First-principles data

Crystal  Case  Functional  Remark  Result
V_O near the a-Hf0.5Zr0.5O2/a-SiO2 interface  1.2 Å into the amorphous Hf0.5Zr0.5O2 from interface 1, total charge 0, reaction: the O vacancy + H2 → 2 H on its cations  RPBE + transition-state theory with a kT/h prefactor  one path at one site in one model; the H2 is bound to the site; not checked against measurements  zero-point-corrected log10 of the reverse reaction rate in s⁻¹ at 125 °C -8.2; zero-point-corrected log10 of the reverse reaction rate in s⁻¹ at 400 °C 0.6
2H-molybdenum ditelluride  Be_Mo, μ_i = μ_i(pure element) for every species  HSE06 hybrid DFT  a hybrid suits this metal reservoir poorly; not checked against measurements  energy of defect formation with the Fermi level at the gap centre 2.89 eV; favoured charge state with the Fermi energy at the middle of the band gap -1 e; formation energy (charge +1, Fermi level at VBM) 2.92 eV; formation energy (charge -1, Fermi level at VBM) 3.50 eV; formation energy (charge -2, Fermi level at VBM) 4.38 eV
transition state for the gas-phase protolysis reaction BBr(NH2)2 + NH3 → B(NH2)3 + HBr  singlet reaction channel  ωB97X-D3(BJ)  -  abs(ν_imag) 179 cm^-1; sum of Hirshfeld atomic charges Σq over the fragment from reactant 1 -0.40 e
non-crystalline Ga-Zn oxide of metal composition Ga:Zn = 5:1  12 non-hydroxyl O atoms (those within 4 Å of the defect) at interstitial H (charge +1; as a hydroxyl; nearest metals Ga at 2.3 Å, Ga at 2.5 Å, Zn at 2.6 Å, Ga at 2.6 Å and Zn at 3.1 Å)  r2SCAN meta-GGA  not checked against measurements; a learned potential made the glass; without the cell's charged background, about 0.2 eV higher per unit of positive charge  mean O 1s binding energy shift in the initial-state approximation, relative to the same atoms without the defect 0.15 eV
AlH(CH3)2* → AlH(CH3)* + CH3* step on a mixed Al/Co-terminated CoAl(110) slab carrying 3.3 co-adsorbed CH2CHCH2 per nm²  0.91 nm² of surface per periodic cell  optB88-vdW//rev-vdW-DF2  this method puts whole depositions too far uphill  ΔE of reaction with adsorbates at infinite separation -0.62 eV
reaction Me-amd* → CH3NC(CH3)NCH2* + H* on Al/Cu-terminated η2-CuAl(001) (axes b < c < a)  Me-amd: N,N'-dimethylacetamidinate  rev-vdW-DF2  -  d_TS(C-H), breaking bond 1.61 Å; magnitude of the TS imaginary frequency with the slab atoms held fixed 962 cm^-1; q_Bader(ads) at the TS -1.50 e; zero-point energy correction to the forward activation energy -0.21 eV
bare Ta(110)  reaction TaCl5 → TaCl4* + Cl* (dissociative adsorption), 1.23 nm² cell  r2SCAN+rVV10  this method missed its lab check on barriers; no saddle was found; the barrier from the intact adsorbed state is unknown  activation energy from the start of the reaction path 0.00 eV
adsorbate-free Mo(110)  band of the antisymmetric N-H stretch of NH2 bonded to two Mo (one mode per cell) at the reacting site after the step NH3 → NH2* + H* (NH3 dissociates at a bond to H), cell covering 1.1 square nanometres  rev-vdW-DF2  not checked against measurements; the product may have lower forms  infrared band strength per cell for out-of-plane polarisation 0.1 km/mol
hydroxyl-terminated hexagonal La2O3(0001) with a surface OH density of 10.0 nm⁻²  C atom (in C6H6N; bonded to N and 2 C) of the adsorbed product of the step OH* + aniline → NHPh* + H2O, at a coverage of 0.83/nm²  r2SCAN ΔSCF on r2SCAN+rVV10 geometries  its lab check passed, but had no case like this; one of several forms of this termination; the surface is metastable, as it has a lower form; the product may have lower forms; a little less sure, as it converged slowly  C 1s binding energy (referenced to the vacuum level of the adsorbate-free surface, calibrated to one measured line) 289.31 eV
α-cristobalite SiO2(101) with 4.9 single silanols per nm²  band of the O-H stretch of weakly hydrogen-bonded OH bonded to Si (the lower in wavenumber of 2 such; 2 modes per cell) at the reacting site before the step O-H* + SiMe3(OMe) → O-SiMe2(OMe)* + CH4, 1.6 nm² cell  r2SCAN+rVV10  such values missed their lab check in r2SCAN+rVV10; rough for a hydrogen-bonded group  Morse-estimated fundamental ν_01 3499 cm^-1
surface-hydroxylated bixbyite-structured In2O3(111) bearing 3.4 bridge-bonded OH per nm²  N atom (in C6H18N3Sn; bonded to 2 C and Sn) of the adsorbed product of the step O-H* + Sn(NMe2)4 → O-Sn(NMe2)3* + HNMe2, at a coverage of 0.56/nm²  PBEsol ΔSCF on r2SCAN+rVV10 geometries  not checked against measurements; the product may have lower forms  N 1s XPS peak shift in binding energy, referenced to the N site bonded to 2 C and Sn in the gas-phase TDMASn precursor -0.50 eV
the reaction Ni(iPr-dad)2* → Ni(iPr-dad)* + iPr-dad* on Ni/Si-terminated NiSi(111) precovered with 3.9 I per nm²  1.54 nm² cell, iPr-dad: 1,4-diisopropyl-1,4-diazabutadiene  harmonic transition-state theory on rev-vdW-DF2  this method missed its lab check on clean surfaces' barriers; a lower path may have been missed; may be too fast, as any rise to the separated fragments isn't counted  log10 of the forward rate coefficient in s⁻¹ at 200 °C 3.3; log10 of the forward rate coefficient in s⁻¹ at 300 °C 4.9; log10 of the forward rate coefficient in s⁻¹ at 400 °C 6.1